δ-Pd2Al3 [P-3m1], (10-10) surface, 10.9 Å film by HSE06 -> work function φ 4.6 eV
WRh5 [Amm2], (010) surface, 6.8 Å film by r2SCAN -> work function φ 4.4 eV
NbRuCu [I4mm], (110) surface, 4.6 Å film by HSE06 -> work function φ 4.6 eV
CSi4Sn(100) surface [Imm2], 7.1 Å thick film by PBEsol -> work function φ 5.0 eV
Hf-Fe-Rh-Al compound HfFeRhAl, (110) thin film, thickness of about 9 Å, with substitution of the outermost Al by Tl by HSE12 (remark: doubtful) -> work function φ 4.1 eV
palladium nickel telluride Pd2NiTe6 [P-31m], (10-10) face, 17.9 Å thick film by PBEsol -> work function φ 4.7 eV
Mg-La-Cu-Zn compound MgLaCuZn [F-43m], (110) face, 4.9 Å thick film by HISS -> work function φ 2.9 eV
Ti-Ir compound Ti3Ir [Fm-3m], (110) face, 4.4 Å thick film by rMS-RPBEl -> work function φ 3.9 eV
Mg-Sc-Pd compound Mg2Sc3Pd4, (0001) thin film, thickness t ≈ 9 Å (ordered-cell indices), Y substitution at the outermost Sc sites by PBEsol -> work function φ 2.6 eV
WIr3, (100) film, about 9 Å thick ({0001} on the underlying hexagonal axes), with Ni for the outermost Ir by PBEsol -> work function φ 5.0 eV
Sc-Rh-Pd compound Sc5RhPd4 [P4/mmm], (110) face, 9.2 Å thick film by PBEsol -> work function φ 3.7 eV
BaAuGe, (11-20) film, about 9 Å thick (on the ordered crystal's own axes), with Ca for the outermost Ba by PBEsol -> work function φ 3.9 eV